At the PBE level, a (10-10) film of InP (indium(III) phosphide) (around 10 angstroms thick, outermost phosphorus swapped out for arsenic) shows a work function Φ of 5.1 eV.
At the r2SCAN+D3(BJ) level, a sheet of monoclinic Sn$_{2}$PtS$_{4}$Se$_{2}$ [C2/m, no. 12] (2-layer slab) shows a conduction band minimum below the vacuum level of 5.0 eV.
According to PBEsol, a Pb atom occupying a Bi lattice site in monoclinic Zn$_{2}$BiNbN$_{4}$ [Pm, no. 6] (-0.75% biaxial strain in the (010) plane (indexed on the ordered cell), 1 in 4) has a ΔE$_{sub}$ of 0.5 eV.
At the r2SCAN level, a neutral vacant Pb site (next to 2 Se and 4 Te) in tetragonal ordered PbSe$_{0.5}$Te$_{0.5}$ [P4mm, no. 99] (32-atom supercell, elemental reference states) shows a ΔE$_{f}$ of 2.4 eV.